crystal; space group; functional; Im ε_inter at ħω = 0.5 eV; Im ε_inter at ħω = 0.75 eV; Im ε_inter at ħω = 1 eV; Im ε_inter at ħω = 1.25 eV; Im ε_inter at ħω = 1.5 eV; Im ε_inter at ħω = 2 eV
BaCaHgBi2; Cmc21; r2SCAN+rVV10; 3.0; 3.0; 4.4; 5.9; 8.2; 22